DFT results

crystal  theory  remark  result
InGaP₂/Sr₀.₈Hf₀.₂O₁.₂ interface  r2SCAN with hybrid band edges  a learned potential made the glass; this method failed its lab check  electron barrier 1.341 eV; hole barrier 1.735 eV
InSb–HgₓMg₁₋ₓTe (x = 0.4375) heterointerface, coherently strained to (110)-oriented InSb  HSE06 + spin-orbit coupling  -  hole barrier from the first layer into the second 0.797 eV; calculated first layer's gap 0.077 eV; calculated second layer's gap 1.295 eV
interface between Fe(110) and YF₃(001)  r2SCAN+rVV10  this method failed a lab check: a work of adhesion's change between two substrates  work of separation 0.87 J/m²; work of adhesion (at most twice the metal's surface energy) 0.87 J/m²; contact angle 134 degrees
HfSiO₄–CdHf interface  DFT (r2SCAN)  a learned potential made the glass  work function of the parted electrode 3.612 eV; unrelaxed work of separation 0.917 J/m²
SiGe/Tm₂O₃ interface  DFT (r2SCAN)  a learned potential made the glass; this method failed its lab check  insulator density 8.942 g/cm³; insulator's optical permittivity 3.737
HfSiO₄–largely disordered Ba₃Y interface, interfacial oxygen 2 nm⁻²  r2SCAN with HSE06 band edges  a learned potential made the glass; doubtful  hole barrier 5.196 eV
monolayer ZrSe2 on AuIn2(111)  r2SCAN+rVV10 with HSE06 band edges  this method failed a lab check: a barrier's change between two contacts, against spectra  electron barrier 0.239 eV; hole barrier 0.804 eV
Ag(110)/1L-HfSe₂ contact  r2SCAN+rVV10  -  unrelaxed work of separation 0.792 J/m²; spacing 2.42 Å; work function of the contact 4.168 eV; change of vacuum level on adding the sheet 0.675 eV
In₀.₁₂₅Al₀.₁₈₇₅Ga₀.₆₈₇₅As₀.₁₈₇₅Sb₀.₈₁₂₅–GaSb heterointerface, coherently strained to (001)-oriented GaSb  HSE06 + spin-orbit coupling  -  electron barrier from the first layer into the second 0.109 eV; hole barrier from the first layer into the second -0.144 eV; calculated first layer's gap 0.625 eV; calculated second layer's gap 0.589 eV
AuCu3 on O-terminated diamond(110)  r2SCAN with HSE06 band edges  this method failed its lab check  electron barrier 3.29 eV; hole barrier 2.01 eV
MgS₁₋ₓTeₓ (x = 0.125)–Cd₀.₈₇₅Mg₀.₁₂₅S₀.₈₁₂₅Te₀.₁₈₇₅ heterointerface, coherently strained to (001)-oriented InP  HSE06 + spin-orbit coupling  -  electron barrier from the first layer into the second -1.197 eV; hole barrier from the first layer into the second -0.423 eV; calculated first layer's gap 3.386 eV; calculated second layer's gap 1.766 eV
MoP(10-10)/tetragonal ZrO₂(001)  r2SCAN+rVV10  this method failed a lab check: work of separation  work of separation 0.78 J/m²